Computed values

Task: estimate the a hydrogen-like model (on r2SCAN's band mass) result for a Si atom occupying an Al lattice site in ordered In0.2Al0.8N [Cmc21] (remark: a hydrogen-like estimate).
Answer: Si's donor level below the conduction-band bottom, by HSE06 0.05 eV and defect's deepest level by HSE06, from the nearer band edge 0.05 eV

Q: What does the study of a defect in HSE06 (with r2SCAN+rVV10's lattice and size correction) give for a Si atom occupying an Al lattice site in AgZn2AlTe4 [I-42m]?
A: The Si's donor level below the conduction-band bottom, by HSE06 is 0.46 eV, the defect's acceptor level by HSE06, above the valence-band top is 1.62 eV and the defect's deepest level by HSE06, from the nearer band edge is 0.46 eV.